MgZnSnGeO6 [R3] by GGA-PBE (remark: doubtful: it includes the strain energy of another functional's geometry) -> energy of mixing from MgZnGe2O6 and MgZnSn2O6 in the R3 structure 6.960 meV/atom